Simulation summary

compound  space group  theory  formation enthalpy [eV atom⁻¹]  observed
KLaCr2O8  P21/c, monoclinic  r²SCAN+U  -2.4  -
Ge2TeS  Pmc21, orthorhombic  r²SCAN+D4  -0.1  -
Be8Ge7CAs4P12  P1, triclinic  r²SCANh  -0.2  -
TaPt12In3  P4/mmm, tetragonal  r2SCAN  -0.6  -
β-strontium orthosilicate  -  r²SCAN0  -3.3  formation enthalpy -2329 kJ/mol, or -3.448 eV/atom (monoclinic)
AgCuZnSiTeS3  P1  r2SCAN  -0.5  -
GeAs4Te7  P-3m1, trigonal  r²SCAN+rVV10  0.0  -
diopside (calcium magnesium metasilicate)  C2/c, monoclinic  r2SCAN  -3.2  formation enthalpy -3200.6 kJ/mol (diopside, 298 K, assessed for consistency with phase equilibria)
Ni6CuZn3  P21/m, monoclinic  r2SCAN  -0.1  -
VFeB  P-62m, hexagonal  r2SCAN  -0.5  -
TiWCu  P4/nmm, tetragonal  r2SCAN  -0.1  -
CsAlTe2  I4/mcm, tetragonal  r²SCAN+rVV10  -1.0  -